DFT results

Formula  Case  Functional  Remark  Infrared intensity (per cell, summed over both in-plane directions) [km/mol]
α-quartz SiO2(10-10) with 7.6 vicinal silanols per nm²  band of the rock of CH3 bonded to Si (mixed with the antisymmetric Si-C stretch of CH3 bonded to Si; motion of the slab's own bonds; the 3rd highest in wavenumber of 3 such; 2 modes per cell) at the reacting site after the step O-H* + SiMe3(NMe2) → O-SiMe3* + HNMe2, 1.3 nm² cell  GGA-PBEsol  not checked against measurements; the product may have lower forms; less sure, as it couples to atoms that were held; rough, from few k-points  63